Calculated properties

Task: estimate the scalar-relativistic r²SCAN result for the strontium–lanthanum neutral-atom pair in isolation (lowest state identified, spin-unrestricted SCF).
Answer: N_α − N_β at R = 0.35 Å 1, N_α − N_β at R = 0.4 Å 1, N_α − N_β at R = 0.45 Å 1, N_α − N_β at R = 0.5 Å 1, N_α − N_β at R = 0.6 Å 3 and N_α − N_β at R = 0.7 Å 3

Q: What does HSE06 on r²SCAN+rVV10 geometries give for rutile TiO2 with 1 Al for Ti and 1 F for O in 8 formula units (lowest arrangement found, (101) film clamped to the lattice of SnO2, space group P1) (remark: not checked against measurements; for one orientation of the dopants)?
A: The theoretical VBM–CBM gap is 3.83 eV.

Task: estimate the optB88-vdW//rev-vdW-DF2 result for adsorbed PF3 on silicon-terminated MoSi2(10-11) (hexagonal polymorph) (remark: the same calculation in rev-vdW-DF2 missed its lab check).
Answer: adsorption energy (negative values indicate binding) -1.04 eV and formation energy taking HF(g), PH3(g) and H2(g) as reference states -2.58 eV

Task: estimate the r²SCAN+rVV10 result for the reaction HF(g) → HF(surface, split or whole) on fluorinated wurtzite ZnO(0001), with 5.6 bridging F per nm², after adsorbing 0.9 HF per nm² (1.08 nm² cell) (remark: not checked against measurements; a rebuilt layer, which a real surface needn't reach; the polar slab has an unscreened field).
Answer: coverage-averaged reaction energy, 0 → this coverage -1.82 eV

Q: What does PBE0-D3(BJ)//ωB97X-D3(BJ) give for the gas-phase dissociative ionization e⁻ + Mo(CO)2(PMe3) → Mo(CO)2⁺ + PMe3 + 2 e⁻ (remark: not checked against measurements)?
A: The thermodynamic energy threshold E_thr at 0 K is 9.59 eV.

Task: estimate the ωB97M-V//r²SCAN+rVV10 result for adsorbed NF3 on a hydroxylated monoclinic HfO2(-111) slab with 2.3 terminal OH, 2.3 bridging OH and 2.3 H2O per square nanometre (coverage 0.76 per nm², reacted: split into NOF (with O from the surface, unbound) and 2 × F (on Hf), 2 F-N bonds opened) (remark: not checked against measurements; other products may be lower).
Answer: reactive adsorption energy E_ads vs. gas-phase adsorbate (more negative = stronger binding) -4.90 eV

Q: What does RPBE//r²SCAN+rVV10 give for the reaction BH3(g) → BH2* + H* (dissociative adsorption) at the two atoms of one dimer (bare Ge and bare Ge) on clean strained Ge(001)-(2×1), ε_∥ = −1.5% (A = 2.48 nm² per surface cell) (remark: r2SCAN+rVV10 missed its lab check on barriers)?
A: The activation barrier relative to the adsorbed state is 0.20 eV and the E_TS relative to separated reactants is -0.65 eV.

Q: What does PBE0-D3(BJ)//ωB97X-D3(BJ) give for the reaction IrHCl3(g) + e⁻ → IrCl3⁺(g) + H⁻(g) + e⁻ (remark: not checked against measurements; a ground state's spin is unsure)?
A: The thermodynamic energy threshold E_thr at 0 K is 11.39 eV.

Task: estimate the r²SCAN with semicore states result for an O atom (bonded to 2 In and 2 Ga at 1.85 to 2.49 Å) in a-InGaZnO4 model prepared by cooling at 270 K/ps (pristine, quenched model 5) (remark: such values missed their lab check; a learned potential made the glass).
Answer: ¹⁷O quadrupolar coupling constant C_Q 3.26 MHz

Task: estimate the rev-vdW-DF2 result for the surface step SiCl3OC(CH3)(CHC(CH3)(O))* → SiCl2OC(CH3)(CHC(CH3)(O))* + Cl* on the Si-terminated CoSi2(111) surface (remark: this method missed its lab check).
Answer: saddle-point energy with respect to the gaseous reactant -0.21 eV

Q: What does HSE06 on r²SCAN geometries give for an O atom (bonded to 1 In and 2 Zn; 3.59 Å from the defect) at an O vacancy (charge +2; the missing O was bonded to 2 In and 2 Zn; nearest metals In at 2.2 Å, Zn at 2.3 Å, Zn at 2.4 Å, In at 2.6 Å and Zn at 3.4 Å) in amorphous In-Zn mixed oxide with a molar In-to-Zn ratio of 1:2 (remark: such values missed their lab check; a learned potential made the glass; includes a lasting rearrangement of the glass)?
A: The ¹⁷O quadrupolar coupling constant C_Q is 5.26 MHz.

Task: estimate the r²SCAN+rVV10 result for a single Co adatom on monolayer h-BN (remark: this method missed its lab check on metal adatoms).
Answer: ΔE_ads from the free atom (negative = exothermic) -0.750 eV

Q: What does transition-state theory on optB88-vdW//r²SCAN+rVV10 give for (cyclopentadienyl)tris(dimethylamido)zirconium adsorbed on amorphous Si3N4 film surface with NH2 and NH site densities of 4.3 and 4.3 nm⁻², respectively (A = 1.16 nm² per cell) (remark: not checked against measurements; one patch of a glass that a learned potential made; the slab has a lower form)?
A: The k_B T² d ln k_des/dT for molecular desorption at 250 °C is 1.18 eV, the log10 k_des (k_des in s⁻¹) for desorption of the intact molecule at 150 °C is 4.9, the log10 k_des (k_des in s⁻¹) for desorption of the intact molecule at 250 °C is 7.7, the log10 k_des (k_des in s⁻¹) for desorption of the intact molecule at 350 °C is 9.5 and the log10 k_des (k_des in s⁻¹) for desorption of the intact molecule at 450 °C is 10.8.

Task: estimate the PBE0-D3(BJ)//ωB97X-D3(BJ) result for the gas-phase dissociative electron attachment e⁻ + BBr3(NCMe) → BBr2(NCMe)⁻ + Br (NCMe: acetonitrile) (remark: not checked against measurements).
Answer: thermodynamic energy threshold E_thr at 0 K 1.22 eV

Q: What does LAK on r²SCAN geometries give for an O atom (neighbours Ga at 1.88 Å (which has 4 O), Zn at 1.99 Å (5 O), Zn at 2.18 Å (4 O), In at 2.23 Å (6 O); 2.59 Å from the defect) at interstitial H (charge -1; as H on metal; nearest metals Zn at 1.7 Å, In at 2.1 Å, Zn at 2.3 Å, Ga at 2.6 Å and In at 3.2 Å) in In-Ga-Zn oxide (amorphous, 1:1:2 metal atomic ratio) (remark: such values missed their lab check; a learned potential made the glass; usually not the lowest form at this charge)?
A: The ¹⁷O quadrupolar coupling constant C_Q is 2.75 MHz and the asymmetry parameter of the nuclear quadrupole interaction is 0.76.

Q: What does r²SCAN+rVV10 give for initially clean Au(100) after adsorption of 8.9 Br atoms per nm² (surface area of 1.34 nm² per cell) (remark: a rebuilt layer, which a real surface needn't reach; from a provisional projection)?
A: The mean ICOHP in the starting surface of the gold–gold back bonds that remain intact, surface Au subsequently bonded to 1 added Br is -0.69 eV and the final-state average ICOHP of the unbroken back bonds to Au of surface Au atoms having 1 added Br neighbors is -0.69 eV.